Simulation summary

1. interstitially incorporated Li in amorphous HfAl₂O₅, charge state +1, ground-state site in each structural model, averaged over models: r²SCAN (remark: a learned potential made the glass) Bader charge of Li 0.90 e, net spin moment 0.0 μB